[DFT (r2SCAN)] Rb4HfTe4 (space group I-42m), (110)-oriented surface, film thickness 20.9 Å: surface energy = 0.2 J/m²
[DFT-PBEsol] In7Al (space group Fm-3m), magnesium substituting for indium (next to 12 In), 1 in every 28 substituted (remark: doubtful): density of states within about 0.4 eV of the Fermi level = 0.545 states/eV per atom
[DFT-PBEsol] Ti2As (space group I4/mmm): density of states within about 0.2 eV of the Fermi level = 0.689 states/eV per atom
[PET-OMat-S (machine-learned potential)] Hf8Al (space group I4/mmm), (001) surface, 4.3 Å film: surface energy = 1.4 J/m²
[LAK] SnSiGe2 (space group Imm2), (110)-oriented surface, 11.8 Å thick hydrogen-passivated film: ionization energy = 4.7 eV
[HISS] Pd5Se (space group C2/m), (010)-oriented surface, film thickness 6.5 Å: calculated band gap = 0.0 eV
[DFT-PBEsol] KCaAs (space group P4/nmm): calculated widest gap near the Fermi level = 1.439 eV, calculated gap between filled and empty levels = 1.439 eV
[DFT (r2SCAN)] Ca3LaSn12 (space group P4/mmm), neutral Sn vacancy (site 3 of 5), 32-atom cell, from the pure elements: formation energy = 0.6 eV